DFT results

(2×2) phase of fcc-site O on Ir(111) at 1/4 ML coverage, I atom (bonded to 3 Ir of the surface) of reacted HfI4 (split into HfI3 (on Ir and O) and I (on Ir)), θ = 0.98 nm⁻² | r2SCAN+rVV10 (remark: other products may be lower) | length of the shortest bond from iodine to surface iridium: 2.70 Å | longest I–Ir bond length to the surface: 2.73 Å | vertical distance above the highest heavy atom of the adsorbate-free surface: 1.0 Å